According to DFT (PBEsol), HfMg₄GeO₈ (No. 216) has a lowest optical phonon at the zone centre (negative if imaginary) of 142.2 cm⁻¹, a mean electronic relative permittivity of 3.566, a mean lattice thermal conductivity at 300 K of 11.19 W/(m K), a mean lattice thermal conductivity at 300 K with a single isotope of each element of 11.36 W/(m K), a long-wavelength refractive index (mean over directions) of 1.889 and a birefringence (extraordinary less ordinary index) of 0.000.

According to MACE-MPA-0 (machine-learned potential), Al3Si2N3O4 (I-4m2) has a lowest optical phonon at the zone centre (negative if imaginary) of -260.4 cm⁻¹.